DFT results

Compound & Symmetry & System & Functional & Remark & Result \\
\hline
Ti2MnFeRh2Al2 & P-4m2 & - & r2SCAN meta-GGA & - & unit cell dimension a 4.222 Å; cell parameter along the c axis 5.930 Å \\
YAgSnTe$_3$(110) surface & P2$_1$/m, #11 & 7.6 Å slab & HISS+SOC & - & ionization potential 5.39 eV \\
Ag2Zn2TeO6 & C2/m & (010) surface, 9.2 Å film & r2SCAN+D3(BJ) & - & E$_{vac}$ − E$_{CBM}$ 4.02 eV \\
La$_2$Rh$_2$Pd(101) surface & P4/mbm, #127 & 3.4 Å slab & optB88-vdW & - & density of states N(E) averaged over approximately E$_F$ ± 0.2 eV 0.466 states/eV per atom \\
RhCo & P4/mmm, #123 & - & DFT (PBEsol) & - & net magnetic moment μ 0.77 μ_B/atom \\
TiNb2 & I4/mmm & - & DFT (PBEsol) & - & density of states N(E) averaged over approximately E$_F$ ± 0.4 eV 1.559 states/eV per atom \\
Co4Pt5Zn & P4/mmm & (110) surface, 3.8 Å film & WC & doubtful: it includes the strain energy of another functional's geometry & surface energy γ 2.54 J/m2 \\
IrK$_2$RbH$_6$ & Fm$\bar{3}$m & neutral Rb antisite on the K site, supercell of 30 atoms & r2SCAN meta-GGA & - & average outward displacement of the defect's nearest neighbors 0.026 Å; maximum change in position of a host atom 0.048 Å \\
cubic double perovskite strontium aluminum niobate & - & substitutional zirconium impurity at the niobium site (Zr$_\text{Nb}$), site fraction 1/4 & DFT (PBEsol) & - & energy of substitution 0.77 eV \\
V$_6$AlGe & Pm-3, #200 & substitutional gallium impurity at the germanium site (Ga$_\text{Ge}$), site fraction 1/4 & r2SCAN meta-GGA & - & energy of substitution 0.61 eV \\
Na2SiTeO6 & R3 & Se substituting for Te, 1 in 4 & HSE06 hybrid DFT & doubtful: two programs disagree under PBEsol & energy of substitution 2.02 eV \\
HfTa2SnSe8 & P2/m & neutral Ta vacancy, 36-atom cell, from the pure elements & HSE06+D3(BJ) & doubtful: it includes the strain energy of another functional's geometry & ΔE$_f$ 4.08 eV \\
InGa5P6 & Pmm2 & - & r2SCAN+D4 & doubtful: it includes the strain energy of another functional's geometry & heat of formation -0.48 eV atom⁻¹ \\
Ba$_3$VO$_5$ & I4/mcm, #140 & substitutional strontium impurity at the barium site (Sr$_\text{Ba}$) (10-fold site), site fraction 1/12 & SCAN+rVV10 & - & total spin moment m$_s$ of the cell 4 μB; largest on-site spin moment 0.883 μB \\
K$_2$Cd$_3$SnP$_4$ & P1, #1 & neutral cadmium-on-potassium antisite defect (Cd$_\text{K}$) (6-fold site), pure-element reservoirs, 30-atom supercell & r2SCAN meta-GGA & - & ΔE$_f$ 2.19 eV \\
Sr$_3$PtAlIn$_2$Sn$_2$ & Amm2, #38 & - & HSE06 hybrid DFT & - & density of states N(E) averaged over approximately E$_F$ ± 0.4 eV 0.354 states/eV per atom \\